SiGe(11-20) slab in P-6m2, H-passivated thin film, t = 5.9 Å by r2SCAN meta-GGA -> calculated lowest direct band-gap energy E_dir 2.836 eV
Bi3SbTe6 in Pm, two-dimensional (2D) nanosheet, layer count 1 by HSE06@PBE -> calculated lowest direct band-gap energy E_dir 1.521 eV
scheelite-type strontium molybdate in I41/a by HSE06@PBE -> calculated lowest direct band-gap energy E_dir 5.532 eV
ZnTiSb2 in R3m, two-dimensional (2D) nanosheet, 4-layer by optB88-vdW (remark: doubtful: the gap is so narrow that the bands may be crossed or inverted) -> calculated lowest direct band-gap energy E_dir 0.425 eV